Calculated properties

DFT-r2SCAN run on ZrO2 in the tetragonal P42/nmc structure with Sc replacing 6.25% of the cations, charge-balanced by vacancies on 1.56% of the O sites, film constrained in plane to the (111) net of the polar phase, biaxially strained by +3%, own lowest-energy orientation, alloy modeled by one Zr30Sc2O63 SQS (remark: not checked against measurements; the tetragonal cell is distorted, and is tetragonal only on average) finished: computed VBM–CBM gap (counting any defect levels) = 4.22 eV
HSE06 on r2SCAN+rVV10 geometries run on wurtzite ZnO with Sr on 4.17% of the cation sites, stress-free, one quasi-random Zn46Sr2O48 cell (remark: this method missed its lab check) finished: computed VBM–CBM gap (counting any defect levels) = 2.64 eV
r2SCAN+rVV10 run on lanthanum-doped AlN, rocksalt phase, doping level 8.33% of cation sites, fully relaxed, single Al44La4N48 SQS (remark: the same calculation in HSE06 missed its lab check) finished: computed VBM–CBM gap (counting any defect levels) = 2.76 eV
DFT-PBEsol run on monoclinic (P21/c) ZrO2 with Ca on 3.12% of the cation sites and compensating vacancies on 1.56% of the O sites, clamped to the polar phase's (001) plane at +3% biaxial strain, in its own lowest orientation, one quasi-random Zr31CaO63 cell (remark: not checked against measurements) finished: computed VBM–CBM gap (counting any defect levels) = 3.67 eV
DFT-HSE06 run on gadolinium and scandium co-doped monoclinic ZrO2 (P21/c) on 3.12% and 3.12% of cation sites respectively, with 1.56% of O sites vacant for charge compensation, fully relaxed, single Zr30GdScO63 SQS (remark: not checked against measurements; 4f levels left out) finished: computed VBM–CBM gap (counting any defect levels) = 5.15 eV
HSE06 on r2SCAN+rVV10 geometries run on an antiparallel bilayer of HfS2 on H-MoTe2 in AbA BaC stacking, sites lettered from the bottom, anions in capitals, strained to a common lattice (remark: not checked against measurements) finished: computed VBM–CBM gap = 0.29 eV
DD-PBE0 on r2SCAN+rVV10 geometries run on orthorhombic RbTaO3 in Amm2, #38 (remark: one mode may be slightly unstable) finished: computed VBM–CBM gap = 3.77 eV
HSE06 on r2SCAN+rVV10 geometries run on 1L-GeSe in the SnS-type phase, +1% equibiaxial strain, relaxation seeded with a polar structure (remark: not checked against measurements) finished: computed VBM–CBM gap = 2.05 eV